First-principles data

r2SCAN run on amorphous multicomponent oxide with In, Ga and Zn cations in a mole ratio of 3:2:1, Ga atom (bonded to 4 O; 3.90 Å from the defect) at an O vacancy (charge +2; the missing O was bonded to 2 In, 1 Ga and 1 Zn; nearest metals In at 2.3 Å, In at 2.3 Å, Ga at 2.3 Å, Zn at 2.4 Å and Ga at 3.6 Å) (remark: such values missed their lab check; a learned potential made the glass; includes a lasting rearrangement of the glass) finished: ⁷¹Ga quadrupole coupling constant (C_Q) = 19.4 MHz, electric field gradient asymmetry parameter = 0.60
scalar-relativistic CCSD(T) run on single gas-phase pair of neutral Mn and Sr atoms, lowest electronic state found, head-on collision, by centre-of-mass energy (remark: not checked against measurements) finished: internuclear separation at closest approach for E = 1 eV = 2.835 Å, internuclear separation at closest approach for E = 30 eV = 1.306 Å, internuclear separation at closest approach for E = 100 eV = 1.030 Å, internuclear separation at closest approach for E = 300 eV = 0.805 Å, internuclear separation at closest approach for E = 1000 eV = 0.579 Å, internuclear separation at closest approach for E = 3000 eV = 0.3996 Å
r2SCAN run on HfZrO4 [Pc], C on O's site next to La on Hf's site, polar orthorhombic phase, Hf and Zr in alternate (001) planes, charge -1, at a 4-fold site of O, C1 symmetry, local vibrational mode: the only one, an asymmetric Zr-C-Hf stretch finished: fraction of the mode's kinetic energy localized on the defect's C atom = 0.85
HSE06 on r2SCAN geometries run on Ga2O3 with an amorphous structure, O atom (bonded to 3 Ga at 1.83 to 1.92 Å), defect-free, quenched sample 8 (remark: such values missed their lab check; a learned potential made the glass) finished: C_Q(¹⁷O) = 4.85 MHz
PBE0-D3(BJ)/SMD//B3LYP-D4 run on Si–Ge bond cleavage in Si(OH)3-Ge(GeH3)3 (a cluster model of SiGe) by OH⁻ in aqueous solution, 3 further explicit waters, etchant at 1 mol/L, associative path (remark: this method missed its lab check) finished: relative Gibbs energy of the pre-reactive complex (25 °C, separated reactants as zero) = -20.5 kJ/mol, free energy of the Si–O bond-forming transition state TS1 relative to the isolated reactants at 25 °C = 39.8 kJ/mol, ΔG of the first intermediate (adduct) vs. separated reactants at 25 °C = 4.1 kJ/mol, ΔG(separated reactants → Int2) at 25 °C, with the bond cleaved and a new substituent on the central atom = -60.2 kJ/mol, free energy of the third activated complex (H transfer) relative to the sum of the individual reactant free energies at 25 °C = -36.2 kJ/mol, Gibbs free energy of the product complex relative to the separated reactants at 25 °C = -84.3 kJ/mol
HSE06 run on 4H-SiC [P63mc], interstitial Ru, net spin 0 μB at charge 0 and 1 μB at charge -1 (remark: one charge is never the lowest (negative U); such values missed their lab check) finished: emission linewidth at 0 K for hole capture by the -1 charge state = 0.27 eV
ωB97X-D3(BJ) run on gas-phase protolysis Cu(hfac)(vtms) + H2O2 → Cu(vtms)(OOH) + Hhfac, Hhfac: hexafluoroacetylacetone (enol), hfac: hexafluoroacetylacetonate, vtms: vinyltrimethylsilane, SiC5H12 finished: ΔS of reaction at 1 bar and 298 K = 32.6 J/(mol K), ΔZPE of reaction = 0.8 kJ/mol
r2SCAN+rVV10 run on an O vacancy near the interface of amorphous SiO2 on monolayer MoS2, 1.8 Å into the amorphous SiO2 from interface 1 (remark: one site in one model; a metastable level in HSE06; includes a wider rearrangement of the stack; the same calculation in HSE06 missed its lab check) finished: CTL (+2/+1) referenced to the VBM of single-layer MoS2 = 0.99 eV
HSE06 run on interstitial O near the interfaces of the Si(001)/SiO2/HfO2 stack, 2.7 Å into the amorphous SiO2 from interface 2, the first interface of SiO2 with HfO2, bonded to 2 Si at charge -1, bonded to 2 Si at charge -2 (remark: one site in one model; its rebonding leaves an atom further out short of a bond; not converged with the cell's size; this method missed its lab check) finished: (-1/-2) charge transition level above the Si VBM = 0.88 eV, distance of the (-1/-2) trap level below EC of Si = 0.25 eV, thermodynamic transition level ε(-1/-2) relative to the valence band maximum of amorphous SiO2 = 4.57 eV, EC − Et (-1/-2, a-SiO2) = 2.90 eV, thermodynamic transition level ε(-1/-2) relative to the valence band maximum of amorphous HfO2 = 4.07 eV, EC − Et (-1/-2, a-HfO2) = 1.48 eV
ωB97X-D3(BJ) run on the product complex of the gas-phase ligand exchange MoCl4 + GeH4 → MoHCl3 + GeH3Cl, triplet finished: entropy minus the summed entropies of the isolated reactants, all at 1 bar and 298 K = -119.7 J/(mol K), net Hirshfeld charge on the first reactant moiety = -0.15 e, spin density summed over the first reactant's atoms = 1.99
RPBE run on diffusion of Ag in bulk bcc Mo (remark: the same calculation in r2SCAN missed its lab check) finished: Ea (diffusion, incl. any defect formation) = 3.53 eV
r2SCAN run on cubic PtAl2 intermetallic [Fm-3m], fluorite-type structure, in tension along [210], other stresses relaxed (remark: past the first instability in r2SCAN) finished: volumetric strain at a tensile strain of 10% = 2.8 %, volumetric strain at a tensile strain of 12.5% = 3.5 %, volumetric strain at a tensile strain of 15% = 4.2 %, volumetric strain at a tensile strain of 17.5% = 5.2 %, volumetric strain at a tensile strain of 20% = 6.2 %, volumetric strain at a tensile strain of 22.5% = 7.2 %
DD-r2SCAN run on hexagonal GaN, (Fe_Ga–Va_N) defect complex, net spin 5 μB at charge +3 and 4 μB at charge +2, in a metastable form at charge +2 (remark: such values missed their lab check) finished: reorganisation energy λ for q = +3, starting at the q = +2 equilibrium geometry = 0.79 eV, SHR in charge state +3, from the geometry of charge state +2 = 35, effective mode energy in charge state +3, one-dimensional +3/+2 configuration coordinate = 20 meV, reorganisation energy λ for q = +2, starting at the q = +3 equilibrium geometry = 1.13 eV, SHR in charge state +2, from the geometry of charge state +3 = 50, effective mode energy in charge state +2, one-dimensional +3/+2 configuration coordinate = 21 meV
PBEsol run on hydrogen-terminated germanium (111) with one hydrogen atom on every surface atom, band of the antisymmetric Si-C stretch of CH3 bonded to Si (mixed with the rock of CH3 bonded to Si; 2 modes per cell) at the reacting site after the step Ge-H* + SiMe3(NMe2) → Ge-SiMe3* + HNMe2, 1.2 nm² cell (remark: not checked against measurements; the product may have lower forms) finished: IR intensity per cell from the dynamic dipole normal to the surface = 0.0 km/mol
r2SCAN+rVV10 run on calcium-doped Hf0.25Zr0.75O2 in the polar Pca2_1 phase, Ca on 6.25% of cation sites with compensating V_O on 3.12% of O sites, stress-free, one quasi-random Zr23Hf7Ca2O62 cell, uniform polarization reversal with the polar and spacer layers swapping roles (remark: this method missed its lab check; real films switch at far lower fields) finished: theoretical intrinsic coercivity from the steepest slope of the polarization-reversal path, forward = 8.2 MV/cm, backward intrinsic coercive field (maximum-slope estimate from the switching path) = 2.8 MV/cm
PBE0-D3(BJ) on r2SCAN+rVV10 geometries run on amorphous-phase Al2SiO5, one Kr atom (remark: not checked against measurements; a learned potential made the glass; in some cells counted from a lower form of the glass, or one of the path's saddles is unconfirmed, so the barrier may be too low) finished: overall diffusion barrier along the optimal minimum-energy path (MEP) through the glass, referenced to the lowest-energy site (5-cell median) = 3.31 eV
RPBE run on O diffusion along the Σ13 (510)[001] STGB in bcc W (remark: the same calculation in r2SCAN missed its lab check) finished: energy barrier for interstitial oxygen migration parallel to [001] = 0.78 eV, energy barrier for interstitial oxygen migration parallel to [1-50] = 3.25 eV
one-shot HSE06 on r2SCAN+rVV10 orbitals and geometries run on unsupported 8-cation-layer (101) slab cleaved from ferroelectric o-ZrO2 (Pca21), polar axis c, with 3 H2O taken up on each face per 37 Å² cell (remark: not checked against measurements; includes the effect of the field from its faces' net charge; it may have no barrier to the lower form; only metastable) finished: surface excess energy per unit area relative to the parent crystal and gaseous H2O at 0 K, averaged over both sides = 0.082 J m-2, ΔE vs. bulk m-phase (P21/c) and free H2O at 0 K = 86.2 meV per cation
RPBE ΔSCF on r2SCAN+rVV10 geometries run on bare (100) face of TiN, surface Ti atom (bonded to H and 5 N; 0.1 Å above the adsorbate-free surface's top heavy atom; one of 2 alike) beside the adsorbed product of the step B2H6 → H* + B2H5* (B2H6 dissociates at its B-H bond), coverage 0.86 per nm² (remark: its lab check passed, but had no case like this; the product may have lower forms) finished: ΔBE(Ti 2p3/2) vs. the substrate peak = 0.19 eV
PBE0-D3(BJ)//ωB97X-D3(BJ) run on an intermediate of the gas-phase ligand exchange Rh(acac)(cod) + AlCl3 → Rh(cod)Cl + Al(acac)Cl2, singlet, with both the old and the new bonds; acac: acetylacetonate, cod: 1,5-cyclooctadiene (remark: not checked against measurements) finished: H − H(separated reactants) at 298 K = -155.8 kJ/mol
r2SCAN with a full core hole run on amorphous gallium-zinc oxide (2:1 Ga:Zn), O atom (neighbours Ga at 1.90 Å (which has 4 O), Ga at 1.94 Å (4 O), Zn at 2.00 Å (4 O); 1.95 Å from the defect) at an O vacancy (charge +2; the missing O was bonded to 2 Ga and 1 Zn; nearest metals Zn at 1.8 Å, Ga at 2.1 Å, Ga at 2.6 Å, Zn at 3.0 Å and Ga at 3.3 Å), 1 eV broadening, energy scale calibrated to ZnO's measured peak (remark: not checked against measurements; a learned potential made the glass) finished: O K-edge σ_abs at peak 1 of 2 = 1.50 Mb, σ_peak (O K-edge, 2nd of 2 peaks) = 0.42 Mb
RPBE run on hexagonal Si [P63/mmc], hexagonal-diamond structure, in tension along [2-1-10], other stresses relaxed finished: true axial stress σt under 15% tensile strain = 16.5 GPa, true axial stress σt under 17.5% tensile strain = 18.0 GPa, true axial stress σt under 20% tensile strain = 19.0 GPa, true axial stress σt under 22.5% tensile strain = 19.3 GPa, true axial stress σt under 25% tensile strain = 18.9 GPa
r2SCAN run on In on Si's site near the interface of pseudomorphic Si0.75Ge0.25 on Si(001), 2.0 Å into the Si from interface 1, at a site bonded to 4 Si, Fermi level at the VBM of Si0.75Ge0.25, against tetragonal In and Si (remark: one site in one model; not checked against measurements) finished: formation energy of the defect with charge q = -1 = 1.37 eV
rev-vdW-DF2 run on (0001)-oriented α-Al2O3 with a hydroxylated surface (15.3 bridging OH sites/nm²), band of the O-H stretch of hydrogen-bonded OH bonded to two Al and Ru (the lower in wavenumber of 2 such; one mode per cell) at the reacting site after the step O-H* + Ru(EtCp)2 → O-Ru(EtCp)* + EtCpH, 1.4 nm² cell (remark: such values missed their lab check in r2SCAN+rVV10; the product may have lower forms) finished: harmonic vibrational frequency = 3345 1/cm
r2SCAN+rVV10//rev-vdW-DF2 run on HCOOH* → HCOO* + H* on Ir(111) precovered with 2.9 CH2CHCH2/nm², 1.03 nm² cell (remark: the same calculation in rev-vdW-DF2 missed its lab check on clean surfaces' barriers) finished: Ea from the adsorbed reactant = 0.13 eV, activation barrier for the back reaction starting from separately adsorbed products = 1.09 eV, transition-state destabilization relative to the clean surface, both energies referenced to the gas (positive = less stable) = -0.18 eV
r2SCAN on r2SCAN+rVV10 geometries run on amorphous InGaZnO4 surface at a coverage of 6.9 OH per nm², C atom (bonded to 3 H and C; one of 4 alike) of intact adsorbed Hf(NEtMe)4, coverage 0.43 per nm² (remark: one small patch, and a learned potential made the glass; the surface is metastable, as it has a lower form; at best metastable, as a reacted form is lower) finished: initial-state Bader charge of C (no core hole) = 0.02 e, Bader atomic charge q(C) in the core-hole final state, hole charge counted = -1.08 e, change in adsorbate Bader electron population from the ground state to the core-hole state (overestimates electron transfer) = 0.11, max–min spread in initial-state C 1s chemical shifts among like atoms = 0.25 eV
harmonic transition-state theory on rev-vdW-DF2 run on *RuH(PF3)2 → *Ru(PF3)2 + *H on the Al/Ru-terminated RuAl(110) facet (remark: this method missed its lab check on barriers; a pose with a barely broken bond is lower; the saddle has no imaginary mode on a rigid slab) finished: log10 of the site-normalized backward rate constant in s⁻¹ at unit coverages, 300 °C = 9.9
r2SCAN on HSE06 geometries run on monoclinic HfO2 [P21/c], Rh_i center, charge +2, spin 1/2, about Ci symmetry, nucleus: Hf with 7 O at 2.04 to 2.24 Å, 7.03 Å from the atom with the most spin, mean of 2 alike (remark: hardly checked against measurements for such a metal; the isotropic part lacks core polarization) finished: isotropic hyperfine coupling constant of ¹⁷⁷Hf = 2.27 MHz, ¹⁷⁷Hf dipolar HFC A_dip (A∥ = A_iso + 2A_dip) = 0.14 MHz
r2SCAN ΔSCF on r2SCAN+rVV10 geometries run on (101) surface of α-cristobalite SiO2 with a single-silanol density of 4.9 nm⁻², Zr atom (in a molecule with no bond to the surface; bonded to 4 N) of intact adsorbed Zr(NEtMe)4, coverage 0.61 per nm² (remark: not checked against measurements; at best metastable, as a reacted form is lower; less sure for a transition metal in a compound) finished: core-level Zr 3d5/2 binding-energy shift (relative to Zr bonded to 4 N in gaseous Zr(NEtMe)4) = 0.31 eV, initial-state part of the Zr 3d5/2 shift (relative to Zr bonded to 4 N in gaseous Zr(NEtMe)4) = 0.84 eV, final-state (screening) part of the Zr 3d5/2 shift (relative to Zr bonded to 4 N in gaseous Zr(NEtMe)4) = -0.53 eV
PBEsol on r2SCAN geometries run on trigonal Ni2Al3 intermetallic [P-3m1], iron diffusion by exchange with a vacancy, on Ni's site, paired with a vacancy of Ni, rich limits set by the pure elements or spontaneous vacancies, ignoring other compounds (remark: the same calculation in r2SCAN missed its lab check; the whole cell distorts, so it may depend on the cell's size; diffusion in real samples may be far faster) finished: Ni-rich activation energy for diffusion via equilibrium vacancies = 4.76 eV, Al-rich activation energy for diffusion via equilibrium vacancies = 3.21 eV
rev-vdW-DF2//r2SCAN+rVV10 run on otherwise clean GaAs(110) surface, reaction SiH3* → SiH2* + H* (decomposition of an adsorbed fragment; the group's H moves to a surface Ga atom that is two bonds from its site, and its Si atom bonds to a surface As atom that is three or more bonds from its site) at two bonded surface atoms (Ga-SiH3 and As-H), 1.35 nm² cell (remark: r2SCAN+rVV10 missed its lab check on barriers) finished: activation barrier = 0.97 eV, reverse barrier = 0.77 eV
HSE06 on r2SCAN+rVV10 geometries run on P42/nmc tetragonal Hf0.25Zr0.75O2, Al on 12.5% of cation sites, compensating O vacancies on 3.12% of O sites, stress-free, one quasi-random Zr21Hf7Al4O62 cell (remark: not checked against measurements; a more distorted form of the stress-free polar phase is lower; the tetragonal cell is distorted, and is tetragonal only on average) finished: E_HOMO − E_HOMO(polar Pca2_1 phase), anion-aligned = -0.02 eV, conduction band minimum relative to that of the polar Pca21 phase (aligned at the anions) = 0.14 eV